1. hydroxylated monoclinic (-111) HfO2 with surface densities of 2.3 × 10¹⁴ cm⁻² terminal OH, 2.3 × 10¹⁴ cm⁻² bridging OH and 2.3 × 10¹⁴ cm⁻² H2O, surface O atom (bonded to 2 Hf, and to C of the adsorbate; 1.0 Å below the adsorbate-free surface's top heavy atom) beside intact adsorbed hexafluoroacetylacetone (enol), coverage 0.76 per nm²: PBEsol ΔSCF on r²SCAN+rVV10 geometries (remark: its lab check passed, but had no case like this; at best metastable, as a reacted form is lower; a bond of the surface opens) O 1s binding energy (referenced to the vacuum level of the adsorbate-free surface, calibrated to one measured line) 536.32 eV, O 1s CLS relative to the substrate component 1.43 eV
2. α-cristobalite SiO2 (101) with a trimethylsiloxy grafting density of 2.4 nm⁻² and a surface OH density of 2.4 nm⁻², O atom (in CH2O; bonded to C, and to Si of the surface; accepting an H bond from O) of reacted HCHO (turned into C2H5O (with CH3 from the slab, on Si)), coverage 0.61 per nm²: HSE06 ΔSCF on r²SCAN+rVV10 geometries (remark: its lab check passed, but had no case like this; one of several forms of this termination; other products may be lower) O 1s binding energy (referenced to the vacuum level of the adsorbate-free surface, calibrated to one measured line) 537.14 eV, O 1s CLS relative to the substrate component -0.09 eV